transition-state theory on rev-vdW-DF2//r²SCAN+rVV10 run on a-SiO2 slab with 4.1 surface OH per nm², reaction OH* + FC6H4NH2 → C6H5FN* + H2O, cell footprint 1.45 nm², gas pressure set to 10 Pa (remark: not checked against measurements; one patch of a glass that a learned potential made; the slab has a lower form) finished: −kB d ln k_des/d(1/T) of the gaseous product at 250 °C = 0.37 eV, log10 of the desorption rate constant of the gaseous product in s⁻¹ at 250 °C = 12.3